Computed values

| Crystal | Symmetry | Theory | Calculated band gap [eV] |
|---|---|---|---|
| Zr3AlN | Cmcm, orthorhombic | r2SCAN+rVV10 | 0.00 |